Computed values

Co$_{3}$Fe$_{2}$, (0001)-oriented film, roughly 8 Å in thickness, corresponding to a {111} face of the cubic parent
functional: N12
magnetic moment: 2.03 μB/atom

CoTa (10$\bar{1}$0) (P6$_{3}$/mmc, No. 194), slab thickness = 4.3 Å
functional: PBEsol+SOC
magnetic moment: 0.44 μB/atom

CrGdO$_{4}$ (110) (I4$_{1}$/amd, No. 141), slab thickness = 10.1 Å
functional: HSE12s
magnetic moment: 1.33 μB/atom

Fe$_{3}$Mn$_{5}$Nb$_{8}$ (Pm$\bar{3}$m, No. 221)
functional: mBEEF
magnetic moment: 0.23 μB/atom